{"formula": "the reaction SiH3CH3* → SiH2CH3* + H* on Si-terminated Mo3Si(110) precovered with 3.0 CO per nm²", "case": "1.35 nm² cell", "xc": "rev-vdW-DF2", "dTS(Si-H), breaking bond [Å]": 1.73, "magnitude of the imaginary frequency at the transition state in the rigid-slab approximation [cm-1]": 66, "q_Bader(ads) at the TS [e]": -0.52, "ZPE(TS) − ZPE(reactant state) [eV]": -0.04}
{"formula": "the reaction SiH3Cl* → SiH2Cl* + H* on Si-terminated PtSi(011) (axes b < a < c) precovered with 3.8 CH2CHCH2 per nm²", "case": "1.58 nm² cell", "xc": "rev-vdW-DF2", "dTS(Si-H), breaking bond [Å]": 1.66, "magnitude of the imaginary frequency at the transition state in the rigid-slab approximation [cm-1]": 151, "q_Bader(ads) at the TS [e]": -0.23, "ZPE(TS) − ZPE(reactant state) [eV]": -0.09}